Calculations on the etch step (*CH2)SiF3 + HF(g) + H2O(g) → *CH3 + H2O(g) + SiF4(g) (HF breaking the last Si-C back bond, with H2O as the proton's relay) on α-cristobalite SiO2(101) slab terminated by 4.9 single Si–OH groups per nm² of surface (1.63 nm² cell) with transition-state theory on rev-vdW-DF2//r2SCAN+rVV10 (remark: r2SCAN+rVV10 missed its lab check on barriers) yield a log10 of the rate constant in s⁻¹ for reaction from the adsorbed state at 25 °C of -16.9, a log10 of the rate constant in s⁻¹ for reaction from the adsorbed state at 250 °C of -4.3 and a log10 of the rate constant in s⁻¹ for reaction from the adsorbed state at 600 °C of 2.5.